Calculated properties

Calculations on the reaction O-H* + HfCl4 → O-HfCl3* + HCl on a-Ta2O5 with an OH site density of 4.7 sites/nm² (1.27 nm² cell) with r2SCAN+rVV10 (remark: one patch of a glass that a learned potential made; the slab has a lower form) yield a H–Cl separation at the saddle point for the bond that forms of 1.44 angstrom, a Hf–O separation at the saddle point for the bond that forms of 2.04 angstrom, an O–H separation at the saddle point for the bond that breaks of 1.37 angstrom, a Hf–Cl separation at the saddle point for the bond that breaks of 2.89 angstrom, a lower bound on the imaginary frequency along the reaction coordinate at the transition state of 369 cm-1 and a ΔZPE‡ relative to the separated reactants of -0.10 eV. Calculations on the intermediate in the aqueous oxidation of the Ge-Ge bond of GeH2(OH)-GeH3 (a cluster model of germanium) by H2O2 (3 further explicit waters, etchant at 1 mol/L, multistep oxidation; at this point: adduct) with B3LYP-D4/C-PCM yield a Ge-Ge bond distance (bond to the leaving group) of 2.447 angstrom.